When N on O's site near the interface of amorphous HfO2 on amorphous In2O3 (2.3 Å into the amorphous In2O3 from interface 1) is calculated with DFT-HSE06 (remark: one site in one model; the glass itself may hold the carrier; includes a wider rearrangement of the stack; an unsure charge correction; its depth differs with its charge; this method missed its lab check), the transition level above valence band of amorphous In2O3 (+7/+5) is 1.10 eV.